* ZnW₂Ti₃, (110) slab, around 9 angstroms thick, outermost titanium swapped out for vanadium: BLYP near-Fermi-level density of states (DOS, window half-width ≈ 0.2 eV) 1.144 states/eV per atom, spin polarization around the Fermi energy -9.24 %
* Sc₆SiSe₅ in C2/m: r2SCAN+D3(BJ)-ATM near-Fermi-level density of states (DOS, window half-width ≈ 0.4 eV) 0.447 states/eV per atom
* Zr₃Hf₅C₈ in P3m1, neutral carbon vacancy (site 8 of 8), 48 atoms per supercell: HSE06 near-Fermi-level density of states (DOS, window half-width ≈ 0.4 eV) 0.196 states/eV per atom
* SnTiHfSe₃S₃ in Cm: rev-vdW-DF2 energy of mixing ΔE_mix (reference states: HfTiSnS₆ and HfTiSnSe₆, both in space group Cm) 14.03 meV/atom
* Li₅NBr₂ in Immm, tellurium replacing bromine, site fraction 1/8: HSE06 calculated largest energy gap near the Fermi level 2.474 eV, calculated E_LUMO − E_HOMO 0.193 eV, total spin magnetic moment of the cell 1 Bohr magnetons, maximum local spin moment 0.295 Bohr magnetons
* IrCo₅Nb₂ in I4/mmm: PET-OMat-S (machine-learned potential) polycrystalline transverse sound velocity 3.379 km s⁻¹, elastic Debye temperature θ_D 479.1 K
* Cd₄SSe₃ in Pmm2, aluminum replacing cadmium (next to 1 S and 3 Se), site fraction 1/16: r2SCAN lattice parameter a 4.289 Å, b 8.573 Å, cell length c 6.057 Å, average nearest-neighbor distance at the 4-coordinate dopant site 2.398 Å, change in average atomic volume -0.324 %
* Cd4SeS3 in Amm2: Stillinger-Weber (force field) volume 27.9 Å^3/atom
* bct Sn in I4/mmm: WC near-Fermi-level density of states (DOS, window half-width ≈ 0.2 eV) 0.520 states/eV per atom, average band velocity magnitude at E_F 15.51 10⁵ m/s
* Be₂LiNaSb₂ in P4mm: PET-OMAD-S (machine-learned potential) energy of mixing ΔE_mix (reference states: NaBeSb and LiBeSb, both in space group P4/nmm) 19.84 meV/atom
* Mn2Ga5 in P4/mbm, (100) surface, 8.7 Å film: PBEsol near-Fermi-level density of states (DOS, window half-width ≈ 0.2 eV) 0.476 states/eV per atom, spin polarization around the Fermi energy -29.22 %, maximum local spin moment 2.850 Bohr magnetons
* Sr₆GeN₂ (110) surface in C2/m, 9.5 Å slab: r2SCAN surface energy σ 0.43 J m-2
* Ba₆SSe₅ in C2/m, chlorine replacing selenium (site 2 of 3), site fraction 1/20: r2SCAN lattice parameter a 8.077 Å, b 14.00 Å, cell length c 8.085 Å, average nearest-neighbor distance at the 6-coordinate dopant site 3.386 Å, change in average atomic volume -0.523 %
* La2CuSn6 in Amm2: LDA (remark: doubtful) near-Fermi-level density of states (DOS, window half-width ≈ 0.2 eV) 0.240 states/eV per atom
* Sn₂SrSe₃ (101̄0) surface in P3̄m1, 14.8 Å slab: PBEsol surface energy σ 0.47 J m-2
* TaZrSi (100) surface in P4/nmm, 3.8 Å slab: PBEsol WF 3.86 eV
* SnGeSi₆ in P3m1, neutral germanium interstitial, vs. pure elements, 32 atoms/cell: PBEsol defect formation enthalpy ΔH_f 2.80 eV
* ZnTlCl₃ (001) surface in C2/m, 14.6 Å slab: HSE12 (remark: doubtful: the cell may not be fully relaxed) E_vac − E_VBM 8.06 eV
* Sn₂Au₂PdSb₂ in C2/m: PET-OMAD-S (machine-learned potential) volume 22.7 Å^3/atom
* Al₂ZnY₃ in P4/mmm: LDA near-Fermi-level density of states (DOS, window half-width ≈ 0.4 eV) 0.620 states/eV per atom
* BiAg₂Mg₂Sb in Imma: HISS near-Fermi-level density of states (DOS, window half-width ≈ 0.4 eV) 0.118 states/eV per atom
* Zn₄S₃Te in R3m, bismuth replacing tellurium (site 2 of 2), site fraction 1/6: SevenNet-l3i5 (machine-learned potential) ΔE_sub 1.50 eV
* CoPdO₂ delafossite, cadmium replacing cobalt, site fraction 1/7: LDA (remark: doubtful: it includes the strain energy of another functional's geometry) ΔE_sub 2.74 eV
* La₂NTe in Cccm, bromine replacing tellurium, site fraction 1/8: PBEsol near-Fermi-level density of states (DOS, window half-width ≈ 0.4 eV) 0.558 states/eV per atom
* AuRa₂O₃ (001) surface in Immm, 13.4 Å slab: HSE06 WF 1.34 eV
* Co₅Nb₄Sb₅ in I4̄, neutral antimony on the cobalt site (8-fold site), 28 atoms per supercell: HSE06 calculated largest energy gap near the Fermi level 0.491 eV, calculated E_LUMO − E_HOMO 0.147 eV
* AgY₂Mg in Fm3̄m, neutral magnesium on the silver site, 32 atoms per supercell: r2SCAN near-Fermi-level density of states (DOS, window half-width ≈ 0.4 eV) 0.894 states/eV per atom
* Pd6Au5In in Immm: PBEsol near-Fermi-level density of states (DOS, window half-width ≈ 0.4 eV) 0.570 states/eV per atom, Hill shear modulus 43.05 GPa, VRH Young's modulus 119.6 GPa, ν (Hill average) 0.389, polycrystalline longitudinal sound velocity 3.965 km s⁻¹, polycrystalline transverse sound velocity 1.688 km s⁻¹
* TlO₃Cl (112̄0) surface in R3m, 6.0 Å slab: HSEsol calculated band gap 5.69 eV
* Cs3PtO4 in I4/mmm, (100) surface, 10.1 Å film: r2SCAN near-Fermi-level density of states (DOS, window half-width ≈ 0.2 eV) 1.427 states/eV per atom
* Y₃Mg₄Sr in P4/mmm, cadmium replacing magnesium, site fraction 1/16: optB88-vdW (remark: doubtful: it includes the strain energy of another functional's geometry) ΔE_sub -0.63 eV
* TaGeSb (100) surface in P4/nmm, 7.4 Å slab: PET-OMAD-S (machine-learned potential) surface energy σ 1.63 J m-2